Simulation summary

| Compound | Symmetry | System | Functional | Remark | Surface energy [J m⁻²] | experiment |
|---|---|---|---|---|---|---|
| gold (Au) | - | (110) slab, 8.7-Å-thick slab | PW91 | doubtful: it includes the strain energy of another functional's geometry | 0.9 | Au (Fm-3m): mean surface energy 1.35 J/m² (solid-vapor) |
| Mg3ZnO4 | C2/m | (010) surface, 7.5 Å film | PBEsol | - | 2.1 | - |